| compound | system | functional | remark | result |
|---|---|---|---|---|
| gaseous TiF | name: titanium monofluoride | PBE0-D3(BJ)//ωB97X-D3(BJ) | - | vertical IE 7.07 eV |
| elementary step N2H4* → NH2NH* + H* on Br-covered Mo(110) with 3.6 preadsorbed Br atoms per nm² | in-plane cell area 1.12 nm² | harmonic transition-state theory on optB88-vdW//rev-vdW-DF2 | the same calculation in rev-vdW-DF2 missed its lab check on clean surfaces' barriers | log10 of the forward rate constant in s⁻¹ at 200 °C 8.0; log10 of the forward rate constant in s⁻¹ at 300 °C 8.9; log10 of the forward rate constant in s⁻¹ at 400 °C 9.6; 300 °C reverse rate constant per site at unit coverages, log10(k/s⁻¹) -0.5 |
| NH on CoSi2(110) with mixed Co/Si termination | in-plane cell area 1.21 nm² | RPBE//rev-vdW-DF2 | not checked against measurements; the surface itself rearranges | average formation energy per adsorbate at a coverage of 8.2 nm⁻², relative to gas-phase NH3 and H2 -0.11 eV; average formation energy per adsorbate at a coverage of 9.1 nm⁻², relative to gas-phase NH3 and H2 -0.03 eV; average formation energy per adsorbate at a coverage of 9.9 nm⁻², relative to gas-phase NH3 and H2 0.03 eV |
| α-quartz SiO2 | Zr incorporated on the Si sublattice adjacent to S incorporated on the O sublattice (Zr_Si–S_O), charge 0, atom: Zr with 3 O at 1.93 to 1.94 Å and 1 S at 2.40 Å, part of the defect | HSE06 ΔSCF on r2SCAN geometries | such values missed their lab check, which had only other elements | Zr 3d BE shift referenced to the zirconium-on-silicon defect with charge 0 -0.30 eV |
| clean Si(100)-p(2×2) with buckled dimers | reaction Si2H6 → SiH3* + SiH3*, A = 1.18 nm² per cell | rev-vdW-DF2//r2SCAN+rVV10 | not checked against measurements | reaction energy before product desorption, relative to the separated reactants -2.38 eV |
| gaseous Si(nBu)Cl3⁻ | doublet, anion of: butyltrichlorosilane | ωB97X-D3(BJ) | - | zero point energy (ZPE) 3.467 eV |
| cyclo[CH(CH2CH3)CH2CH2CH2CH2CH2](ads) on Ru(0001) | - | optB88-vdW//rev-vdW-DF2 | the same calculation in rev-vdW-DF2 missed its lab check on binding energies | harmonic Gibbs free energy of adsorption at 10 Pa and 200 °C 0.15 eV; harmonic Gibbs free energy of adsorption at 10 Pa and 300 °C 0.41 eV; harmonic Gibbs free energy of adsorption at 10 Pa and 400 °C 0.67 eV |
| amorphous phase of InGaZnO4 (3 K/ps quench) | Ga atom (bonded to 4 O at 1.84 to 1.91 Å), undefected host, quenched structure no. 8 | HSE06 on r2SCAN geometries | such values missed their lab check; a learned potential made the glass | ⁷¹Ga quadrupole coupling C_Q (eQV_zz/h) -21.6 MHz |
| gaseous LaHCl2⁻ | doublet, anion of: dichlorohydridolanthanum | ωB97X-D3(BJ) | - | Hirshfeld partial charge on lanthanum 0.16 e; Hirshfeld partial charge on hydrogen -0.31 e; q_Hirshfeld per Cl atom -0.42 e; Hirshfeld spin population ρ_spin(La) 0.96; Hirshfeld spin population ρ_spin(H) 0.01; Hirshfeld spin on each Cl 0.01 |
| the reaction CH3C(CH)NC* + O* → CH3C(C)NC* + OH* on Ni(111) | - | rev-vdW-DF2 | this method missed its lab check | transition-state energy relative to the separately adsorbed reactants 1.20 eV |
| gaseous Si(NMe2)(OMe) | name: (dimethylamido)(methoxo)silicon | PBE0-D3(BJ)//ωB97X-D3(BJ) | not checked against measurements | vertical IE 8.44 eV; adiabatic ionization energy 7.91 eV |
| wurtzite GaN with Mg on 8.33% of the cation sites and Nb on 4.17% of the cation sites | stress-free, one quasi-random Ga42Mg4Nb2N48 cell, single domain | HSE06 | not checked against measurements | piezoelectric stress constant e33 0.90 C m⁻²; piezoelectric stress constant e31 -0.40 C m⁻²; piezoelectric stress constant e15 -0.27 C m⁻²; e31,f piezoelectric coefficient of a substrate-clamped film -0.66 C m⁻² |
| SiH4 on clean monoclinic HfO2(-111) | 0.76 intact molecules per nm² | r2SCAN+rVV10 | not checked against measurements; at best metastable, as a reacted form is lower in r2SCAN+rVV10 | adsorption energy, defined as E(adsorbate/surface) − E(surface) − E(free adsorbate) -0.80 eV |
| a single Cu adatom on Cu(100) with Ag in a quarter of its top layer | - | r2SCAN+rVV10 | the added element's arrangement is assumed | adatom–Cu bond length (shortest) at the lowest-barrier diffusion transition state 2.23 Å; Δz from the clean surface's topmost atom, at the saddle point of the hop with the lowest activation energy 1.63 Å; Bader charge at the saddle point of the lowest-barrier hop 0.02 e; magnitude of the adatom's Hirshfeld spin moment at the transition state of the lowest-barrier hop 0.00 μB |
| gaseous ZrCp2Me | name: bis(cyclopentadienyl)(methyl)zirconium | ωB97M-V without VV10//ωB97X-D3(BJ) | not checked against measurements | static isotropic electronic polarizability α_iso 23.3 Å³ |
| gas-phase reaction InCl2(iPr-amd) → InCl2 + iPr-amd | iPr-amd: N,N'-diisopropylacetamidinato | r2SCAN-D4//PBE0-D3(BJ) | not checked against measurements | bond-breaking enthalpy at 298 K 329.6 kJ/mol |